Computed values

formula	case	method	mean Bader charge of Ta [e]	mean Bader charge of Hf [e]	mean Bader charge of Zr [e]	mean Bader charge of Mg [e]	mean Bader charge of O [e]
m-phase Hf0.5Zr0.5O2 (P21/c) containing magnesium at 6.25% and tantalum at 12.5% of all cations	stress-free, Hf13Zr13Ta4Mg2O64 SQS supercell, one configuration	r2SCAN+rVV10	3.02	2.72	2.68	1.78	-1.34